* LiLu2SbO6 in P1: HSE06 theoretical band gap 5.17 eV
* Sc2CF2 in R-3m: r2SCAN+rVV10 calculated density 3.58 g/cm^3, cohesive energy per atom 6.29 eV per atom
* HfMn6Be6 in C2/m: r2SCAN V/N 11.3 A^3/atom
* SrAlGeH in P3m1: HSE06 magnetic moment 0.00 Bohr magnetons per atom
* TaRu2 in Immm: r2SCAN magnetic moment 0.00 Bohr magnetons per atom
* Cs2Tl4Se3 in C2/m: r2SCAN+rVV10 V/N 36.4 A^3/atom
* CsNaH2 in I-42d: r2SCAN formation energy -0.23 eV per atom
* YCr(BO3)2 in R-3, element: Cr: PBEsol+U+V average linear-response Hubbard U 6.61 eV, average metal–ligand intersite Hubbard V from linear response 1.12 eV, d character of the VBM (PBEsol+U+V) 9 %
* S2O3Cl3 in P-1, treated as non-magnetic: r2SCAN+D4 calculated density 2.07 g/cm^3
* Li4NbS2Cl3 in P-6m2: HSE06+D3 theoretical band gap 1.65 eV
* NaCa2InS4 in Cmmm: HSEsol magnetic moment 0.00 Bohr magnetons per atom
* Na2ZnCl4 (sodium tetrachlorozincate) in Pnma: r2SCAN calculated density 2.40 g/cm^3, E_hull (compound itself excluded from the hull) -20 meV atom⁻¹, cohesive energy per atom 3.07 eV per atom